First-principles data

Formula	Symmetry	Case	Theory	Result
cuprite (Cu$_2$O)	-	rhodium incorporated on the copper sublattice	r2SCAN	Bader charge of the Rh atom (defect charge +1) 0.35 e; Bader charge of the Rh atom (defect charge -1) 0.00 e
yttrium aluminum garnet (Y$_3$Al$_5$O$_{12}$)	-	rhodium incorporated on the aluminum sublattice, Wyckoff 16a site, 6-fold coordinated by O, mean neighbour distance 1.92 Å	r2SCAN	Bader charge of the Rh atom (defect charge +3) 2.01 e; Bader charge of the Rh atom (defect charge +2) 1.90 e; Bader charge of the Rh atom (defect charge +1) 1.70 e; Bader charge of the Rh atom (defect charge 0) 1.38 e; Bader charge of the Rh atom (defect charge -1) 1.02 e; Bader charge of the Rh atom (defect charge -2) 0.63 e
YAl3N4	Cm	Rh on Y's site, an ordered alloy	r2SCAN	Bader charge of the Rh atom (defect charge +3) 1.18 e; Bader charge of the Rh atom (defect charge +2) 1.10 e; Bader charge of the Rh atom (defect charge +1) 0.94 e; Bader charge of the Rh atom (defect charge -1) 0.58 e; Bader charge of the Rh atom (defect charge -3) -0.37 e
ζ-Nb$_2$O$_5$	-	rhodium incorporated on the niobium sublattice	r2SCAN	Bader charge of the Rh atom (defect charge +2) 2.05 e; Bader charge of the Rh atom (defect charge +1) 2.02 e; Bader charge of the Rh atom (defect charge 0) 1.91 e; Bader charge of the Rh atom (defect charge -1) 1.77 e; Bader charge of the Rh atom (defect charge -2) 1.57 e